amorphous InGaZnO₄ (a-InGaZnO₄), O atom (bonded to 2 In and 1 Zn; 3.60 Å from the defect) at an O vacancy (charge +2; the missing O was bonded to 3 In and 1 Ga; nearest metals Ga at 2.2 Å, In at 2.2 Å, In at 2.3 Å, In at 2.6 Å and Ga at 3.4 Å) by HSE06 on r2SCAN geometries (remark: such values missed their lab check; a learned potential made the glass) => oxygen-17 quadrupolar coupling C_Q 4.00 MHz